Calculated properties

Task: estimate the r2SCAN result for Cu3SeCl2 (Imm2).
Answer: ΔEf -0.45 eV atom⁻¹

Task: estimate the HSE06 result for SnAsBr (I4_1/a, No. 88).
Answer: calculated Eg^dir 1.61 eV

Task: estimate the r2SCAN result for ScZr11N16 (C2/m).
Answer: average volume per atom 13.6 Å^3/atom

Task: estimate the PET-MAD result for Sr32O31(0 0 1) surface (P2/m, No. 10).
Answer: ΔE_ads of undissociated CH4 (relaxed and computed with an ML potential) -0.10 eV

Task: estimate the LDA result for Al2Zn3Sr (Cmmm, No. 65).
Answer: average volume per atom 17.9 Å^3/atom

Q: What does r2SCAN give for Ga3Sc (I4/mmm, No. 139)?
A: The ρ is 6.17 g/cm^3, the energy relative to competing phases is 29 meV per atom, the energy of cohesion is 3.62 eV atom⁻¹ and the Fermi-level density of states is 0.36 per eV per atom.

Q: What does r2SCAN give for monoclinic thallium gallium disulfide (C2/c, No. 15)?
A: The ρ is 5.56 g/cm^3, the energy relative to competing phases is -46 meV per atom and the energy of cohesion is 3.47 eV atom⁻¹.
In the lab, it shows a density of 5.72 g/cm³ (single crystal, 293 K).

Task: estimate the HSE06 result for Be3Ac4O9 (R32, No. 155).
Answer: calculated Eg^dir 5.57 eV and calculated E_gap with SO coupling 5.48 eV

Task: estimate the DD-r2SCANH with spin-orbit coupling result for Sn2TiZrO6 (R3, No. 146).
Answer: calculated band-gap energy 3.02 eV

Task: estimate the HSE06 result for CaSrBaH2S2 (I4mm, No. 107).
Answer: calculated band-gap energy 3.58 eV

Task: estimate the r2SCAN result for ReAu11Bi6Sb12Te6 (P-3).
Answer: bulk modulus 73 GPa

Q: What does r2SCAN+rVV10 give for Hg2CdTe3 (Cc)?
A: The ΔEf is -0.28 eV atom⁻¹.

Q: What does r2SCAN give for Sn2Al7Ni8(0001) surface (P-3m1, No. 164) (ISPIN = 1)?
A: The WF is 4.62 eV.

Task: estimate the r2SCAN result for Co2MnTa (Fm-3m, No. 225).
Answer: transport spin polarization (negative if minority spins dominate) 90 %, ωp,min over all directions 4.14 eV, maximum plasma frequency over all directions 4.14 eV, ρλ 13.4 10⁻¹⁶ Ω m², minimum ρλ over the transport axes 13.4 10⁻¹⁶ Ω m² and product of bulk resistivity and mean free path along the least favourable axis 13.4 10⁻¹⁶ Ω m²

Q: What does r2SCAN give for L1₂-ordered AgPd3(1 1 1) surface?
A: The WF is 5.05 eV.

Task: estimate the r2SCAN result for PtNa2O2 (Immm, No. 71).
Answer: magnetization M 0.00 μ_B/atom